Computed values

Within r2SCAN, BaSrRh2In4 in Amm2 is found to have an imaginary part of the interband dielectric function at 3 eV of 11 and an imaginary part of the interband dielectric function at 5 eV of 5.3.
Within r2SCAN, TmIrSn in P-62m is found to have an imaginary part of the interband dielectric function at 0.5 eV of 58, an imaginary part of the interband dielectric function at 0.75 eV of 26, an imaginary part of the interband dielectric function at 1 eV of 16, an imaginary part of the interband dielectric function at 1.25 eV of 15, an imaginary part of the interband dielectric function at 1.5 eV of 15 and an imaginary part of the interband dielectric function at 2 eV of 11.
Within r2SCAN, Sc4MgPd3 in P4/mmm is found to have a stiffness matrix element C11 of 148 GPa, a stiffness matrix element C12 of 69.5 GPa, a stiffness matrix element C13 of 78.1 GPa, a stiffness matrix element C33 of 122 GPa, a stiffness matrix element C44 of 43.8 GPa and a stiffness matrix element C66 of 29.3 GPa.
TbDyAg2S4 in Cmm2 was studied in r2SCAN shifted to the HSE06 gap, where its long-wavelength refractive index equals 2.58, its electronic part of the relative permittivity (εel) equals 6.67, its index of refraction at 589 nm equals 2.78, its long-wavelength Δn equals 0.084, its Δn(589 nm) equals 0.081 and its direct absorption onset at α = 1 μm⁻¹ equals 2.75 eV.
Within r2SCAN, LaCdB5O10 in P21/c is found to have an average volume per atom of 9.8 Å³/atom.
K4U3O10 in Cmmm was studied in HSE06, where its computed smallest valence-to-conduction band separation at the same k-point equals 2.77 eV.
PtAlO2 in R-3m was studied in r2SCAN, where its modulus of the oxygen nuclear quadrupole coupling e²Qq/h equals 4.25 MHz and its highest zero-field quadrupole resonance frequency of the O nuclei equals 1.28 MHz.
Cs3Zr7BCl20 in R-3c was studied in r2SCAN+rVV10 shifted to the HSE06 gap, where its real part of the refractive index at 589 nm with the electric field perpendicular to c equals 2.38 and its index of refraction for c-polarized light (589 nm) equals 2.36.
When PuBr3 (orthorhombic, Cmcm) is measured, the density is 6.69 g/cm³ (293 K). PuBr3 (plutonium tribromide) in C2/m was studied in r2SCAN+rVV10, where its ρ equals 6.80 g/cm³.
Bi2SbTe in R-3m was studied in r2SCAN+rVV10, where its Drude plasma frequency equals 8.48 eV, its root-mean-square Fermi velocity equals 11.6 ×10⁵ m/s, its ρ0 × λ equals 8.42 ×10⁻¹⁶ Ω m², its ωp,min equals 8.33 eV, its plasma frequency along the direction where it is highest equals 8.78 eV and its resistivity scaling figure of merit ρλ for the best axis equals 8.02 ×10⁻¹⁶ Ω m².
Bi6HfO8(PO4)2 in C2 was studied in r2SCAN, where its modulus of rigidity equals 28.3 GPa, its E equals 73.5 GPa, its Poisson's coefficient ν equals 0.30, its ρ equals 8.15 g/cm³, its bulk modulus B equals 57.2 GPa and its elastic anisotropy index Aᵁ equals 2.7.
CaAl2SiO6 in Cc was studied in r2SCAN, where its average Ca Bader charge equals 1.62 e, its average Al Bader charge equals 2.58 e, its average Si Bader charge equals 3.33 e and its average O Bader charge equals -1.68 e.
Within r2SCAN, Ba3(Te2O5)(TeO3)Br2 in Pnma is found to have an effective mass of electrons of 4.60 m_0.
Ag2Zr(PO4)2 in P-3 was studied in r2SCAN, where its ab-plane effective electron mass equals 0.71 m_0 and its electron effective mass along c equals 0.60 m_0.
Within r2SCAN, K2TaF7 in Pnma is found to have a computed electronic band gap of 6.33 eV.
Within r2SCAN, Cu2CdSiSeS3 in Cm is found to have a Se 4p-band center vs. VBM (occupied states) of -3.52 eV, a number of electrons in occupied 3p states per S atom of 4.9 and a S 3p-band center vs. VBM (occupied states) of -4.16 eV.